Simulation summary

- AlH(hfac) on Cu(111), hfac: hexafluoroacetylacetonate: optB88-vdW//rev-vdW-DF2 (remark: the same calculation in rev-vdW-DF2 missed its lab check) formation energy (against Al(s), H2O(g), CH4(g), HF(g) and H2(g)) 6.82 eV
- substitutional nitrogen (N_O) near the interface in an amorphous HfO₂-on-InGa₃Zn₂O₈ stack, both layers amorphous, 0.6 Å into the amorphous InGa3Zn2O8 from interface 1, at a site bonded to 1 Ga + 1 Hf + 1 Zn, Fermi level at the VBM of amorphous InGa3Zn2O8, against N2 molecules and O2 molecules: r2SCAN (remark: one site in one model; includes a wider rearrangement of the stack; not converged with the cell's size; an unsure charge correction; not checked against measurements) formation energy (charge +5) -2.64 eV
- an O vacancy in amorphous In-Ga-Sn oxide (In:Ga:Sn = 4:1:1), mean over 3 sites with 2 In + 1 Ga around the O site, Fermi level at the conduction band minimum, against ½O2: HSE06 (remark: a learned potential made the glass; not checked against measurements; some of its traps are shallow in r2SCAN, and may ionise in a larger cell) formation energy (charge 0) 3.39 eV
- Mo(PF3) adsorbed on Si-terminated Mo5Si3(110): optB88-vdW//rev-vdW-DF2 (remark: the same calculation in rev-vdW-DF2 missed its lab check; a ligand is bound by another atom than usual) formation energy (against Mo(s), HF(g), PH3(g) and H2(g)) -1.51 eV
- CNH₂/D0_23-ZrAl₃(110) (Al-terminated): r2SCAN+rVV10//rev-vdW-DF2 (remark: the same calculation in rev-vdW-DF2 missed its lab check) formation energy (against CH4(g), NH3(g) and H2(g)) 1.92 eV
- near-interface O interstitial at Al₂O₃ on GaN(0001), 5.1 Å into the amorphous Al2O3 from interface 2, the N face, (000-1), of GaN against Al2O3, bonded to 2 Al + 1 O at charge 0, bonded to 3 Al at charge -2, Fermi level at the VBM of GaN, against O2 molecules: HSE06 (remark: one site in one model; not checked against measurements) formation energy (charge 0) 0.59 eV, formation energy (charge -2) 3.07 eV
- cyclo-C(O)CCH₂CHCCCH₂CH₂ adsorbed on Ir(100): optB88-vdW//rev-vdW-DF2 (remark: the same calculation in rev-vdW-DF2 missed its lab check) formation energy (against H2O(g), CH4(g) and H2(g)) 6.73 eV
- near-interface Fe interstitial in Si₄O₅N₂/Si(001), 0.2 Å into the Si from interface 2, bonded to 1 N + 4 Si at charge +2, bonded to 1 N + 5 Si at charge -1, Fermi level at the VBM of Si, against bcc Fe: HSE06 (remark: one site in one model; a hybrid's energy for a metal is a doubtful reference; not checked against measurements) formation energy (charge +1) 1.21 eV, formation energy (charge 0) 2.37 eV